Calculated properties

- CsSnICl2 (P4/mbm): r²SCAN+rVV10 mean atomic volume 36.9 Å^3/atom
- monoclinic Sr3Cu2(CN2)N2 (C2): r2SCAN meta-GGA mean atomic volume 16.2 Å^3/atom